Simulation summary

Task: estimate the r2SCANh result for Sr(N3)2 (space group Fddd).
Answer: volume 15 Å³/atom